Simulation summary

hybrid DFT (HSE06) gives a Si dangling bond (backed by two Si and one O) with added S near the interface of HfO2/SiO2 on Si(001) (0.5 Å into the Si from interface 4, the lower (001) face of Si against SiO2) (remark: one site in one model; the passivant also bonds to other atoms; its rebonding leaves an atom further out short of a bond) a total spin magnetic moment (q = 0) of 1 μB, a distance from the S atom to its nearest bonded neighbor, Si, in the 0 charge state of 2.147 Å, an IAO-based partial atomic charge on S at total charge 0 of -0.42 e and a peak single-atom spin from Hirshfeld population analysis, on Si, in the 0 charge state of 0.50 μB. RPBE gives titanium on the aluminum sublattice at the (113)[1-10] symmetric tilt CSL boundary (Σ = 11) in the L1_2 phase of Al3Sc (solute coverage of one atom per 1.11 nm²) (remark: not checked against measurements) a minimum segregation energy over all sites, relative to a substitutional site in bulk Al3Sc (negative if bound) of -0.19 eV. r2SCAN ΔSCF on r2SCAN+rVV10 geometries gives an F atom (in F4Ta; bonded to Ta; one of 3 alike) of reacted TaF5 (split into F4Ta (on Si) and F (on Si)) on clean (010)-oriented NiSi surface (Pnma convention, b shorter than a and c) (adsorbate coverage of 0.89 per nm²) (remark: its lab check passed, but had no case like this; the thin slab distorts; the surface is metastable, as it has a lower form; other products may be lower) a binding energy of the F 1s photoemission line (zero at the Fermi level, calibrated using one measured line) of 685.18 eV. r2SCAN+rVV10 predicts that the band of the bend of OH bonded to Al (mixed with the Al-O stretch of OH bonded to Al; one mode per cell) at the reacting site after the step O-H* + SiMe3(NMe2) → O-SiMe3* + HNMe2 on AlN(10-10), with one OH on each top Al and one H on each top N (0.9 nm² cell) (remark: the product may have lower forms) has a portion of the band attributable to the stated motion of 65 %. TASK gives interstitial H near the interface of nitrided SiO2 on Si(110) (distance to interface 2 = 5.1 Å, in a-SiO2, CN(O) = 1 at q = +1, CN(Si) = 1 at q = -1) (remark: one site in one model; its depth differs with its charge; the same calculation in HSE06 missed its lab check) a thermodynamic transition level ε(+1/-1) relative to the Si valence band maximum of 0.33 eV. LAK on r2SCAN geometries gives an O atom (bonded to 1 Ga and 3 Zn; 3.30 Å from the defect) at interstitial H (charge -1; as H on metal; nearest metals Zn at 1.6 Å, Ga at 2.6 Å, Zn at 2.7 Å, Zn at 3.0 Å and Ga at 3.0 Å) in amorphous Ga-Zn-O with Ga:Zn = 1:5 (remark: such values missed their lab check; a learned potential made the glass; usually not the lowest form at this charge; includes a lasting rearrangement of the glass) a nuclear quadrupole coupling constant C_Q of ¹⁷O of 5.02 MHz. RPBE on r2SCAN geometries predicts that Bi substituting for Ti in amorphous TiN (unweighted average over sites) (remark: not checked against measurements; a learned potential made the glass) has a substitutional energy with respect to bulk bismuth and bulk titanium of 5.47 eV. ωB97M-V//ωB97X-D3(BJ) gives gaseous NbCl5(PMe3) (name: pentachloro(trimethylphosphine)niobium) a ΔE_relax (cation, neutral geometry → cation geometry) of -0.80 eV and an anion relaxation energy (E_relaxed − E_neutral geometry) of -0.38 eV. r2SCAN with HSE06 band edges gives platinum in an interstitial position in Ta3N5 (tritantalum pentanitride) (space group Cmcm, #63) (remark: a lower state may be missing) a ZPL for capture of a valence-band hole (initial charge state 0) of 1.16 eV, a reorganization energy for hole capture by the q = 0 defect of 0.56 eV, a mean energy of the phonons coupled to hole capture by a centre of charge 0 of 50 meV, a lower bound on the electron–phonon coupling strength (Huang–Rhys S) for hole capture at defect charge 0 of 11.1, a ΔE_b (classical, nonradiative hole capture, q = 0) of 0.16 eV and a spectral width of the emission at room temperature (h⁺ capture, initial q = 0) of 0.45 eV. hybrid DFT (HSE06) predicts that a silicon-on-carbon antisite adjacent to chlorine on the carbon site in 4H-carborundum (4H polytype, charge +2, spin 1/2, on the hexagonal site of C and the quasi-cubic site of C, about Cs symmetry, nucleus: Si with 3 C at 1.84 Å, 1 Cl at 2.54 Å and 3 Si at 2.62 to 2.64 Å, with the most spin) has a spin density integrated over the atom's Voronoi cell of 0.334 electrons, a s-orbital spin population in the atom's PAW sphere of 0.018 electrons, a site-projected net spin of p character (PAW sphere) of 0.143 electrons and a d-orbital spin population in the atom's PAW sphere of 0.012 electrons. hybrid DFT (HSE06) gives N on O's site next to Na on Mg's site in MgO (space group Fm-3m) (charge -1, spin 1/2, about C4v symmetry, nucleus: Na with 5 O at 2.19 to 2.22 Å and 1 N at 2.21 Å, part of the defect, 2.21 Å from the atom with the most spin) a sodium-23 electric quadrupole coupling constant eQV_zz/h of 1.70 MHz, an electric field gradient asymmetry parameter of 0.00, a spin density integrated over the atom's Voronoi cell of 0.035 electrons, a s-orbital spin population in the atom's PAW sphere of 0.004 electrons and a site-projected net spin of p character (PAW sphere) of 0.009 electrons. PBE0-D3(BJ)//ωB97X-D3(BJ) predicts that the protonolysis reaction RuCl2(CO)3(g) + CH3OH(g) → Ru(CH3O)Cl(CO)3(g) + HCl(g) (remark: the same calculation in ωB97M-V missed its lab check on transition metals' reaction enthalpies) has a Δ_rH(298 K) of 56.1 kJ mol⁻¹. harmonic transition-state theory on r2SCAN+rVV10//rev-vdW-DF2 predicts that HCOOH(ads) → CHOH(ads) + O(ads) on Ru(10-15) with 1.2 nm⁻² of preadsorbed 2,4-dimethylpentadienyl (1.69 nm² cell, dmpd: 2,4-dimethylpentadienyl) (remark: the same calculation in rev-vdW-DF2 missed its lab check on clean surfaces' barriers) has a log10 of the forward rate constant in s⁻¹ at 200 °C of 4.0, a log10 of the forward rate constant in s⁻¹ at 300 °C of 5.6, a log10 of the forward rate constant in s⁻¹ at 400 °C of 6.7 and a log10 of the site-normalized backward rate constant in s⁻¹ at unit coverages, 300 °C of -1.7. r2SCAN+rVV10 predicts that the reaction N-H* + HfCl4 → N-HfCl3* + HCl (first ligand exchange) on β-Si3N4 (0001) surface with NH2 and NH densities of 6.0 and 6.0 nm⁻², respectively (1.50 nm² simulation cell) has a change in activation energy on including ZPE, with the adsorbed state as the initial state of -0.14 eV and a change in zero-point energy on adsorption, before reaction of 0.05 eV. r2SCAN on r2SCAN+rVV10 geometries gives a free-standing (111)-cut slab of CaF₂-type CeO2 (Fm-3m) containing 5 cation planes (lateral cell dimensions optimized, as-cut areas used, no adsorbates) (remark: not checked against measurements) a surface energy γ (mean of both faces) of 0.80 J/m2, an excess energy over bulk cubic fluorite (Fm-3m) of 254.7 meV per cation and a vacuum-level difference ΔE_vac between the two sides (absolute value) of 0.01 eV. hybrid DFT (HSE06) predicts that Mg on Hf's site next to S on O's site in monoclinic HfO2 (space group P21/c) (charge -1, spin 1/2, on the O site with 3 Hf at a mean 2.08 Å, about C1 symmetry, nucleus: O with 4 Hf at 2.14 to 2.23 Å, 2.9 Å from the atom with the most spin) (remark: this charge is never the stable one) has a site-projected net spin of p character (PAW sphere) of 0.022 electrons. RPBE on r2SCAN geometries gives Si substituting for Zr in amorphous Zr41Si11N48 (unweighted average over sites) (remark: not checked against measurements; a learned potential made the glass; sites were chosen for an easy hop of the host's atom) a hopping barrier to a neighbouring vacant Zr site of 1.46 eV. DFT (r2SCAN) gives an O atom (bonded to 1 In, 1 Ga and 1 Zn; to 1 In, 2 Ga and 1 Zn without the defect; 2.78 Å from the defect) at an O vacancy (charge 0; the missing O was bonded to 1 Ga and 3 Zn; nearest metals Zn at 1.2 Å, Ga at 1.4 Å, Zn at 3.0 Å, Zn at 3.2 Å and Ga at 3.2 Å) in amorphous In-Ga-Zn oxide (In:Ga:Zn = 1:3:2) (remark: not checked against measurements; a learned potential made the glass; includes a lasting rearrangement of the glass; with the core hole its sign may differ) an initial-state contribution to the O 1s binding energy shift from the average over O atoms in the defect-free film of -0.52 eV and an O 1s BE shift (initial state only, same atom, defective minus pristine) of -0.20 eV. r2SCAN on r2SCAN+rVV10 geometries gives the reaction Si-H + CH3OH → Si-OCH3 + H2 of one molecule with one Si-H bond in hydrogenated amorphous silicon, with 10% H (modelled as H12Si108) (at one 1.5 Å bond picked as typical, with the attacked Si bonded to H at 1.50, Si at 2.33, Si at 2.35 and Si at 2.48 Å, and the leaving H to 1 Si) (remark: the same calculation in r2SCAN+rVV10 missed its lab check on reaction energies; a learned potential made the glass; some cells of the glass have a lower form) a net reaction energy (zero at infinitely separated molecule and glass, byproduct evolved as free gas, exothermic negative) of 0.22 eV. DFT (r2SCAN) gives Sn solute atom at the [1-10]-axis Σ3 symmetric tilt CSL boundary on the (112) plane of bcc W (solute coverage of one atom per 0.74 nm²) (remark: not checked against measurements) a solute energy at the most stable free-surface site on either side of the fracture, relative to substitutional solution in bulk W (negative = segregates) of -3.56 eV. rev-vdW-DF2//r2SCAN+rVV10 predicts that the etch step (*Ge)2GeF2 + F(g) → (*Ge)GeF3 + *Ge• (F• breaking the Ge-Ge back bond; once the site has reacted with 1 F2) on F-terminated Ge(100)-(2×1), one F per dimer atom (in-plane supercell area: 1.28 nm2) (remark: not checked against measurements; its electronic state is in doubt) has a ΔE from the separated reactants to the product of -3.38 eV. transition-state theory on RPBE//r2SCAN+rVV10 gives the etch step *OH + *OH → *O + H2O(g) (H2O forming from OH and a neighbouring OH; once the site has reacted with 2 HF) on GeO2(110) (rutile, P4_2/mnm, clean surface) (lateral cell size: 1.07 nm²) (remark: not checked against measurements; sensitive to the slab's thickness; the initial surface may have a lower form; the products lie above the transition state) a base-10 logarithm of the rate constant k (s⁻¹) for crossing the activation barrier at 25 °C of -16.9, a base-10 logarithm of the rate constant k (s⁻¹) for crossing the activation barrier at 250 °C of -3.8 and a base-10 logarithm of the rate constant k (s⁻¹) for crossing the activation barrier at 600 °C of 3.2. DFT (PBEsol) gives the band of the Si-O stretch of OH bonded to Si (mixed with the bend of OH bonded to Si; the lower in wavenumber of 2 such; one mode per cell) at the reacting site after the step O-H* + MoCl5 → O-MoCl4* + HCl on α-cristobalite SiO2(101) with 4.9 single silanols per nm² (1.6 nm² cell) (remark: not checked against measurements; the product may have lower forms) an I_IR per cell (E ⊥ surface) of 33 km/mol. HSE06-D3(BJ)//r2SCAN+rVV10 gives the reaction O-H* + AlMe3 → O-AlMe2* + CH4 (first ligand exchange) on chlorinated α-Al2O3(0001) with 5.1 terminal Cl and 5.1 bridging OH per nm² (computational cell spanning 1.37 nm^2) a theoretical pre-reaction bandgap of the thin slab with surface states included of 6.88 eV, a slab HOMO energy vs. vacuum before reaction of -9.46 eV, a slab LUMO energy relative to vacuum before the reaction step of -2.58 eV, a theoretical thin-slab band gap including surface states after the reaction and removal of any gaseous product of 6.43 eV, a highest occupied level of the slab relative to the vacuum level after the reaction and removal of any gaseous product of -8.64 eV and a vacuum-aligned lowest empty level of the slab after reaction and purge of any gaseous product of -2.21 eV. RPBE//rev-vdW-DF2 predicts that the reaction Co(tmeda)Cl2(g) + 5/3 Al(N(CH3)2)3(g) → CoAl(s) + 2/3 AlCl3(g) + 5 CH3NCH2(g) + 3/2 C2H4(g) + 2 HCN(g) + 9/2 H2(g) + CH4(g) (tmeda: tetramethylethylenediamine) (remark: this method missed its lab check, putting depositions too far uphill) has a ZPE-uncorrected reaction energy (electronic energies only) of 6.17 eV, a free energy change of the reaction at 200 °C, 1 bar of each gas of -4.19 eV, a free energy change of the reaction at 300 °C, 1 bar of each gas of -5.98 eV and a free energy change of the reaction at 400 °C, 1 bar of each gas of -7.77 eV. PBEsol on r2SCAN geometries predicts that Ag substituting for Ti in amorphous Ru50Ti50 (unweighted average over sites) (remark: the same calculation in r2SCAN missed its lab check; a learned potential made the glass; only 1 site gave a value; sites were chosen for an easy hop of the host's atom) has an E_a(vacancy hop) − E_a(Ti self-hop), from barrier difference minus vacancy binding of -0.33 eV. DFT (r2SCAN) gives chromium diffusing interstitially in TiC (titanium(IV) carbide) (space group Fm-3m, #225) a Bader charge on Cr in the most stable configuration of 0.90 e, a Cr magnetic moment in the lowest-energy configuration of 0 μB, a defect relaxation volume in the ground state of 20.4 Å³, a nearest chromium-carbon separation in the lowest-energy state of 1.84 Å and a nearest chromium-titanium separation in the lowest-energy state of 2.25 Å. hybrid DFT (HSE06) gives antimony on the aluminum site in luzonite-type Ga3AlAs4 (ordered alloy) a Sb–As nearest-neighbour bond length for charge +2 of 2.59 Å and a Sb off-site displacement, q = +2 of 0.00 Å. RPBE//rev-vdW-DF2 predicts that the reaction SiHCl3* → SiHCl2* + Cl* on Ru/Si-terminated CsCl-type RuSi(110) precovered with 6.2 CO per nm² (0.97 nm² cell) (remark: the surface itself rearranges; DFT didn't follow the whole path) has an activation energy of the reverse reaction from the separately adsorbed products of 2.09 eV. harmonic transition-state theory on r2SCAN+rVV10//rev-vdW-DF2 predicts that the surface reaction CH2C_ad → CHC_ad + H_ad on Al-terminated Al3Ti(110) in the presence of 10.7 coadsorbed C per nm² (periodic surface cell of 1.4 square nanometres) (remark: the same calculation in rev-vdW-DF2 missed its lab check on clean surfaces' barriers; the surface itself rearranges; the layer rearranges into a lower form than its reference; the layer has a lower arrangement that the search missed; counts from the reactant's rearranged layer; may include a further rebuilding of the surface) has a log10 of the forward rate constant in s⁻¹ at 200 °C of 6.9, a log10 of the forward rate constant in s⁻¹ at 300 °C of 8.0 and a log10 of the forward rate constant in s⁻¹ at 400 °C of 8.7. binary-encounter-Bethe (BEB) theory on G0W0 levels//ωB97X-D3(BJ) gives gaseous Sb(tBu)Cl2 (name: (tert-butyl)dichloroantimony) (remark: not checked against measurements) a total electron-impact ionization cross section at 10 eV of 0.147 Å², a total electron-impact ionization cross section at 12 eV of 0.778 Å², a total electron-impact ionization cross section at 15 eV of 3.60 Å², a total electron-impact ionization cross section at 20 eV of 9.15 Å², a total electron-impact ionization cross section at 30 eV of 16.7 Å² and a total electron-impact ionization cross section at 50 eV of 22.3 Å². DFT (r2SCAN) predicts that an extra Co atom in organosilicate glass (SiCOH) with CH2 as a quarter of its bridges (charge +2, mean over cells' lowest sites) (remark: this method missed its lab check; the glass is a bond-switching model) has a first-neighbour distance of the Co atom of 1.98 Å.